r2SCAN+rVV10 predicts that a surface Cu atom (bonded to 8 Cu, and to O of the adsorbate; 0.1 Å above the adsorbate-free surface's top heavy atom; one of 2 alike) beside intact adsorbed iPrOH on clean Cu(100) (adsorption density 0.99 nm⁻²) has a shortest Cu–Cu bond length of 2.48 Å, a d_max(Cu–Cu) of 2.62 Å and a copper–oxygen bond distance to the adsorbate of 2.24 Å.